Computed values

According to r²SCAN, La3GdCu2O8 in P4mm has an electron density-of-states effective mass of 1.5 m0, a 300 K effective density of conduction-band states NC of 4.5e+19 cm⁻³, an energy distance to the next-lowest conduction band with the same spin orientation of 0.16 eV, a hole effective mass of 0.52 m0, a mh* (DOS) of 1.7 m0 and a valence-band effective DOS at 300 K of 5.5e+19 cm⁻³. According to r²SCAN, Ba3In2PuO9 in P-3m1 has an electron density-of-states effective mass of 13 m0, a 300 K effective density of conduction-band states NC of 1.2e+21 cm⁻³, an energy distance to the next-lowest conduction band with the same spin orientation of 0.00 eV, a hole effective mass of 17 m0, a mh* (DOS) of 11 m0 and a valence-band effective DOS at 300 K of 8.7e+20 cm⁻³. According to r²SCAN, triclinic Hf3Lu4O12 in P-1 has an electron density-of-states effective mass of 1.3 m0, a 300 K effective density of conduction-band states NC of 3.8e+19 cm⁻³, an energy distance from the lowest conduction band to the next of 0.19 eV, a hole effective mass of 12 m0, a mh* (DOS) of 11 m0 and a valence-band effective DOS at 300 K of 9.7e+20 cm⁻³. At the r²SCAN level, LaAg3F12 in R-3c shows an electron density-of-states effective mass of 28 m0, a 300 K effective density of conduction-band states NC of 3.8e+21 cm⁻³, an energy distance from the lowest conduction band to the next of 0.00 eV, a hole effective mass of 13 m0, a mh* (DOS) of 21 m0 and a valence-band effective DOS at 300 K of 2.5e+21 cm⁻³. According to r2SCAN+rVV10, monoclinic Zn2MgCs2S4 in C2/m has an electron density-of-states effective mass of 0.74 m0, a 300 K effective density of conduction-band states NC of 1.6e+19 cm⁻³, an energy distance from the lowest conduction band to the next of 0.31 eV, a hole effective mass of 1.3 m0, a mh* (DOS) of 2.7 m0 and a valence-band effective DOS at 300 K of 1.1e+20 cm⁻³. At the r2SCAN+U level, monoclinic V5O12 in C2 shows an electron density-of-states effective mass of 6.8 m0, a 300 K effective density of conduction-band states NC of 4.4e+20 cm⁻³, an energy distance to the next-lowest conduction band with the same spin orientation of 0.23 eV, a hole effective mass of 11 m0, a mh* (DOS) of 10 m0 and a valence-band effective DOS at 300 K of 8.2e+20 cm⁻³. According to r2SCAN+rVV10, SrLaAgTeS2 in Cmcm has an electron density-of-states effective mass of 1.5 m0, a 300 K effective density of conduction-band states NC of 4.8e+19 cm⁻³, an energy distance from the lowest conduction band to the next of 0.16 eV, a hole effective mass of 0.63 m0, a mh* (DOS) of 1.5 m0 and a valence-band effective DOS at 300 K of 4.5e+19 cm⁻³. At the r2SCAN+rVV10 level, orthorhombic SnAu2BaS4 in C2221 shows an electron density-of-states effective mass of 0.39 m0, a 300 K effective density of conduction-band states NC of 6.1e+18 cm⁻³, an energy distance from the lowest conduction band to the next of 0.64 eV, a hole effective mass of 0.52 m0, a mh* (DOS) of 0.54 m0 and a valence-band effective DOS at 300 K of 1e+19 cm⁻³. At the r²SCAN level, orthorhombic NpTm2N4 in Pbam shows an electron density-of-states effective mass of 2.9 m0, a 300 K effective density of conduction-band states NC of 1.2e+20 cm⁻³, an energy distance to the next-lowest conduction band with the same spin orientation of 0.00 eV, a hole effective mass of 6.1 m0, a mh* (DOS) of 7.5 m0 and a valence-band effective DOS at 300 K of 5.2e+20 cm⁻³. At the r2SCAN+U+rVV10 level, Ti3SeBr7 in P3 shows an electron density-of-states effective mass of 12 m0, a 300 K effective density of conduction-band states NC of 1e+21 cm⁻³, an energy distance to the next-lowest conduction band with the same spin orientation of 0.00 eV, an energy separation to the opposite-spin conduction band minimum of 0.42 eV, a hole effective mass of 6.6 m0 and a mh* (DOS) of 6.5 m0. At the r²SCAN level, orthorhombic CuSr2Li7N4 in Imm2 shows an electron density-of-states effective mass of 0.86 m0, a 300 K effective density of conduction-band states NC of 2e+19 cm⁻³, an energy distance from the lowest conduction band to the next of 0.33 eV, a hole effective mass of 1.6 m0, a mh* (DOS) of 3.1 m0 and a valence-band effective DOS at 300 K of 1.4e+20 cm⁻³. At the r2SCAN+rVV10 level, monoclinic PbTlKS2 in C2/m shows an electron density-of-states effective mass of 3.8 m0, a 300 K effective density of conduction-band states NC of 1.9e+20 cm⁻³, an energy distance from the lowest conduction band to the next of 0.34 eV, a hole effective mass of 0.41 m0, a mh* (DOS) of 1.6 m0 and a valence-band effective DOS at 300 K of 5.1e+19 cm⁻³. According to r²SCAN, orthorhombic MgCa2Se3 in Immm has an electron density-of-states effective mass of 0.81 m0, a 300 K effective density of conduction-band states NC of 1.8e+19 cm⁻³, an energy distance from the lowest conduction band to the next of 0.69 eV, a hole effective mass of 0.79 m0, a mh* (DOS) of 0.87 m0 and a valence-band effective DOS at 300 K of 2e+19 cm⁻³. At the r²SCAN level, tetragonal Am2Th3O9 in I-4m2 shows an electron density-of-states effective mass of 5.2 m0, a 300 K effective density of conduction-band states NC of 3e+20 cm⁻³, an energy distance to the next-lowest conduction band with the same spin orientation of 0.58 eV, an energy separation to the opposite-spin conduction band minimum of 0.92 eV, a hole effective mass of 4.3 m0 and a mh* (DOS) of 4.5 m0. At the r2SCAN+rVV10 level, monoclinic C18H22N2O6 in C2 shows an electron density-of-states effective mass of 15 m0, a 300 K effective density of conduction-band states NC of 1.4e+21 cm⁻³, an energy distance from the lowest conduction band to the next of 2.56 eV, a hole effective mass of 4.0 m0, a mh* (DOS) of 3.5 m0 and a valence-band effective DOS at 300 K of 1.7e+20 cm⁻³. According to r2SCAN+rVV10, rhombohedral PuLi2CsBr6 in R3 has an electron density-of-states effective mass of 11 m0, a 300 K effective density of conduction-band states NC of 8.8e+20 cm⁻³, an energy distance to the next-lowest conduction band with the same spin orientation of 0.06 eV, an energy separation to the opposite-spin conduction band minimum of 1.68 eV, a mh* (DOS) of 22 m0 and a valence-band effective DOS at 300 K of 2.6e+21 cm⁻³. At the r2SCAN+rVV10 level, C11H19Cl2NO3RuS2 in P-1 shows an electron density-of-states effective mass of 6.7 m0, a 300 K effective density of conduction-band states NC of 4.3e+20 cm⁻³, an energy distance from the lowest conduction band to the next of 0.06 eV, a hole effective mass of 26 m0, a mh* (DOS) of 15 m0 and a valence-band effective DOS at 300 K of 1.4e+21 cm⁻³. According to r²SCAN, rhombohedral ZnHgLi2Cl6 in R3 has an electron density-of-states effective mass of 0.52 m0, a 300 K effective density of conduction-band states NC of 9.3e+18 cm⁻³, an energy distance from the lowest conduction band to the next of 3.08 eV, a hole effective mass of 4.9 m0, a mh* (DOS) of 9.0 m0 and a valence-band effective DOS at 300 K of 6.8e+20 cm⁻³. According to r²SCAN, monoclinic Na3YB2O6 in P21/c has an electron density-of-states effective mass of 0.56 m0, a 300 K effective density of conduction-band states NC of 1.1e+19 cm⁻³, an energy distance from the lowest conduction band to the next of 0.97 eV, a hole effective mass of 24 m0, a mh* (DOS) of 13 m0 and a valence-band effective DOS at 300 K of 1.2e+21 cm⁻³. At the r²SCAN level, tetragonal Zn2LuNaF8 in I422 shows an electron density-of-states effective mass of 0.56 m0, a 300 K effective density of conduction-band states NC of 1e+19 cm⁻³, an energy distance from the lowest conduction band to the next of 2.87 eV, a hole effective mass of 2.6 m0, a mh* (DOS) of 5.5 m0 and a valence-band effective DOS at 300 K of 3.2e+20 cm⁻³. At the r2SCAN+rVV10 level, monoclinic C4HClN2S2 in P21/c shows an electron density-of-states effective mass of 3.1 m0, a 300 K effective density of conduction-band states NC of 1.3e+20 cm⁻³, an energy distance from the lowest conduction band to the next of 0.00 eV, a hole effective mass of 3.8 m0, a mh* (DOS) of 4.9 m0 and a valence-band effective DOS at 300 K of 2.7e+20 cm⁻³. According to r2SCAN+U, rhombohedral FeCrP2O8 in R3 has an electron density-of-states effective mass of 8.8 m0, a 300 K effective density of conduction-band states NC of 6.6e+20 cm⁻³, an energy distance to the next-lowest conduction band with the same spin orientation of 0.00 eV, an energy separation to the opposite-spin conduction band minimum of 0.07 eV, a mh* (DOS) of 18 m0 and a valence-band effective DOS at 300 K of 2e+21 cm⁻³. At the r2SCAN+rVV10 level, monoclinic Tl4SiSe4 in C2/c shows an electron density-of-states effective mass of 1.1 m0, a 300 K effective density of conduction-band states NC of 3e+19 cm⁻³, an energy distance from the lowest conduction band to the next of 0.09 eV, a hole effective mass of 1.2 m0, a mh* (DOS) of 1.0 m0 and a valence-band effective DOS at 300 K of 2.5e+19 cm⁻³. At the r2SCAN+rVV10 level, monoclinic C19H19NO in Cc shows an electron density-of-states effective mass of 2.6 m0, a 300 K effective density of conduction-band states NC of 1.1e+20 cm⁻³, an energy distance from the lowest conduction band to the next of 0.08 eV, a hole effective mass of 6.2 m0, a mh* (DOS) of 11 m0 and a valence-band effective DOS at 300 K of 9e+20 cm⁻³.